At the r²SCAN on HSE06 geometries level, La on Hf's site next to La on Hf's site in HfSiO4 [I41/amd] (charge -1, spin 1/2, about C2h symmetry, nucleus: O with 1 Si at 1.61 Å, 1 Hf at 2.16 Å and 1 La at 2.27 Å, 4.18 Å from the atom with the most spin, mean of 2 alike) (remark: the sign means little, as η is near 1) shows a CQ(¹⁷O) of -2.38 MHz.
According to r²SCAN on HSE06 geometries, a substitutional chromium impurity at the aluminum site (Cr_Al) in sapphire (Al₂O₃) (charge -1, spin 2, about C1 symmetry, nucleus: O with 3 Al at 1.80 to 1.91 Å and 1 Cr at 2.02 Å, 2.02 Å from the atom with the most spin) has a CQ(¹⁷O) of 2.09 MHz and a ∫(ρ↑ − ρ↓) dV over the atom's Voronoi cell of 0.067 electrons.
According to DD-PBE0 on HSE06 geometries, the aluminum-copper pair (Al_Hf–Cuᵢ) in monoclinic HfO₂ [P2₁/c, monoclinic] (charge -1, spin 1/2, about C1 symmetry, nucleus: O with 1 Al at 1.89 Å, 1 Cu at 1.95 Å and 2 Hf at 2.12 to 2.16 Å, 1.95 Å from the atom with the most spin) (remark: this charge is never the stable one; the sign means little, as η is near 1) has a CQ(¹⁷O) of -1.90 MHz.
According to r²SCAN on HSE06 geometries, a substitutional manganese impurity at the lanthanum site (Mn_La) in hexagonal La₂O₃ (charge +2, spin 1, about C3v symmetry, nucleus: O with 1 Mn at 1.73 Å and 3 La at 2.46 Å, 1.73 Å from the atom with the most spin) has a CQ(¹⁷O) of -5.96 MHz and a ∫(ρ↑ − ρ↓) dV over the atom's Voronoi cell of 0.081 electrons.
According to PBEsol on HSE06 geometries, a substitutional arsenic impurity at the gallium site (As_Ga) in β-Ga₂O₃ (charge +1, spin 1/2, on the Ga site with 4 O at a mean 1.84 Å, about Cs symmetry, nucleus: O with 1 As at 1.80 Å and 2 Ga at 1.96 Å, 1.8 Å from the atom with the most spin) (remark: this charge is never the stable one; the sign means little, as η is near 1) has a CQ(¹⁷O) of 5.92 MHz.
At the r²SCAN on HSE06 geometries level, the lanthanum-tantalum pair (La_Zr–Ta_Zr) in monoclinic ZrO₂ (charge -1, spin 1/2, about C1 symmetry, nucleus: O with 1 Ta at 2.14 Å and 3 Zr at 2.17 to 2.26 Å, 2.14 Å from the atom with the most spin) shows a CQ(¹⁷O) of -0.97 MHz and a ∫(ρ↑ − ρ↓) dV over the atom's Voronoi cell of 0.033 electrons.